Simulation summary

| crystal | case | method | remark | result |
|---|---|---|---|---|
| Pmmn Cu3Al(100) with 7.6 O atoms per nm², deposited at random and annealed | mean of 2 samples, 92 Å² surface cell, with the a axis shorter than b | r2SCAN + Boltzmann transport | this method missed its lab check on pure metals | fraction of drift momentum lost in surface scattering, 1 - p (0 if specular) 0.698; dρ/d(1/t) per surface in the thick-film limit, averaged over transport directions 11.67 μΩ cm nm; thickness-normalized surface resistivity contribution, Δρ·t per surface, thick film, [001] current direction 11.54 μΩ cm nm; thickness-normalized surface resistivity contribution, Δρ·t per surface, thick film, [010] current direction 11.80 μΩ cm nm |
| low quartz (silicon dioxide) | C substituting for O adjacent to Al substituting for Si (C_O–Al_Si), charge +1, C1 symmetry, local vibrational mode: the only one, mainly a stretch of O-C | DFT (r2SCAN) | - | KE(defect C)/KE(mode) 0.58; fraction of the mode's kinetic energy on one O atom 1.29 Å from the defect C atom 0.39; angle between the c axis and the displacement of the defect C atom 35 ° |
| two-atom system of uncharged C and In in free space | lowest electronic state found, relative to the separate atoms | scalar-relativistic CCSD(T) | not checked against measurements | V(r = 0.15 Å) 9680.2 eV; V(r = 0.2 Å) 5681.7 eV; V(r = 0.25 Å) 3556.4 eV; V(r = 0.3 Å) 2329.6 eV; V(r = 0.35 Å) 1597.6 eV; V(r = 0.4 Å) 1143.3 eV |
| CHCHC* → CHC* + CH* on Si-terminated Mo3Si(110) | - | optB88-vdW//rev-vdW-DF2 | not checked against measurements | reaction energy for separately adsorbed reactants and products 0.99 eV |
| non-polar Pbcn phase of HfO2 with 6.25% of the cations replaced by Ti | clamped to the polar phase's (001) plane at -2% biaxial strain, in its own lowest orientation, one quasi-random Hf30Ti2O64 cell | r2SCAN+rVV10 | not checked against measurements | calculated E_gap (counting any defect levels) 4.03 eV |
| amorphous ternary oxide containing gallium and zinc in a mole ratio of 2 to 1 | Ga atom (neighbours O at 1.81, 1.83 and 1.90 Å; nearest metal Ga at 3.06 Å; 2.05 Å from the defect) with the most spin in its sphere at an O vacancy holding one H (charge 0; as H on metal; the missing O was bonded to 3 Ga; nearest metals Ga at 1.6 Å, Ga at 2.1 Å, Ga at 2.1 Å, Zn at 3.4 Å and Ga at 3.5 Å) | DFT (r2SCAN) | a learned potential made the glass; this form is never the stable one in HSE06 | N_s↑ − N_s↓ in the atom's PAW sphere 0.056 electrons; p-orbital spin population in the atom's PAW sphere 0.074 electrons; on-site d spin population (PAW sphere) 0.011 electrons |
| reaction Mo((CH3)3CN)2(N(CH3)2)2* → Mo((CH3)3CN)(N(CH3)2)2* + (CH3)3CN* on Si-terminated hexagonal MoSi2(10-11) | - | RPBE//rev-vdW-DF2 | this method puts whole depositions too far uphill | reaction energy for separately adsorbed reactants and products -1.49 eV |
| F_O in amorphous In-Ga-Zn-O (In:Ga:Zn = 1:1:2) | at an O site originally bonded to Zn at 1.97 Å, In at 2.12 Å, In at 2.17 Å, In at 2.30 Å | DFT (r2SCAN) | a learned potential made the glass; not checked against measurements; one site in one model; includes a lasting rearrangement of the glass | E_c − ε(1−/1+) -0.37 eV |
| two-atom system of uncharged Be and Rh in free space | lowest electronic state found, positive if the Rh end is positive | scalar-relativistic r2SCAN | - | μ at 0.9 Å separation -2.07 D; μ at 1 Å separation -0.41 D; μ at 1.1 Å separation 0.59 D; μ at 1.2 Å separation 0.86 D; μ at 1.3 Å separation 1.07 D; μ at 1.4 Å separation 1.14 D |
| transition state for gas-phase oxidative addition of HI to CuCl to give CuHClI | triplet path | ωB97X-D3(BJ) | - | magnitude of ν_imag 656 cm⁻¹; Hirshfeld partial charge summed over the first reactant's atoms -0.10 e; net spin population on the first reactant fragment 1.70 |
| amorphous Al2O3 on amorphous InGaZn4O7 | Zn atom (bonded to 6 O at 1.93 to 2.29 Å; 0.1 Å into the amorphous Al2O3 from the interface) in a stack | r2SCAN ΔSCF on HSE06 geometries | atoms' shifts narrowly missed their lab check; one small model of the interface; includes this model's interface dipole | ΔBE(Zn 2p) vs. the amorphous InGaZn4O7 interior mean -0.34 eV |
| SiI2_ads → SiI_ads + I_ads on silicon-terminated NbSi2(10-12) | - | optB88-vdW//rev-vdW-DF2 | the same calculation in rev-vdW-DF2 missed its lab check; the surface itself rearranges | activation energy from the adsorbed reactant 0.03 eV |
| polar o-Hf0.5Zr0.5O2 with 3.12% of the cations replaced by Ba and 1.56% of the O sites left vacant as compensation | (111) film at +2% biaxial strain, one quasi-random Zr16Hf15BaO63 cell | DFT-LDA | not checked against measurements | orientationally averaged static dielectric constant, clamped cell 25.2; clamped out-of-plane dielectric constant of the film (static) 23.7; mean high-frequency relative permittivity 5.30; static dielectric constant along the long a axis at fixed strain 22.0; static dielectric constant along b at fixed strain 27.0; static relative permittivity ε_r along the polar c-axis at constant strain 26.7 |
| hexagonal wurtzite AlN with a cation-site Hf fraction of 2.08% and an anion-site C fraction of 2.08% | stress-free, one quasi-random Al47HfCN47 cell, single domain | DFT-LDA | not checked against measurements | stress-form piezoelectric constant (e33) 1.88 C/m2; stress-form piezoelectric constant (e31) -0.71 C/m2; stress-form piezoelectric constant (e15) -0.34 C/m2; clamped-film piezoelectric coefficient e31,f -1.31 C/m2 |
| amorphous ternary oxide containing gallium and zinc in a mole ratio of 1 to 5 | Zn atom (bonded to 4 O; 3.09 Å from the defect) at interstitial H (charge -1; as a hydroxyl; nearest metals Zn at 2.2 Å, Ga at 2.3 Å, Zn at 2.5 Å, Zn at 2.6 Å and Zn at 2.7 Å) | HSE06 on r2SCAN geometries | such values missed their lab check; a learned potential made the glass; metals trap two of the electrons, and in HSE06 such forms are almost never as stable as charge +1; includes a lasting rearrangement of the glass | zinc-67 quadrupolar coupling C_Q 13.3 MHz |
| InGaZnO4 (amorphous, low density, 5.53 g/cm³) | Zn atom (neighbours O at 1.94, 1.99, 2.02 and 2.05 Å; nearest metal Ga at 3.07 Å; 3.26 Å from the defect) at an O vacancy (charge +1; the missing O was bonded to 2 In and 1 Ga; nearest metals In at 2.0 Å, Ga at 2.0 Å, In at 2.7 Å, Ga at 2.9 Å and Zn at 3.3 Å) | DFT (r2SCAN) | not checked against measurements; a learned potential made the glass; the isotropic part lacks core polarization; this form is never the stable one in HSE06 | a_iso(⁶⁷Zn) -6.4 MHz; smallest-magnitude principal component of the zinc-67 hyperfine interaction -6.0 MHz; ⁶⁷Zn hyperfine principal value (intermediate in magnitude) -6.5 MHz; principal ⁶⁷Zn hyperfine coupling constant of largest magnitude -6.8 MHz |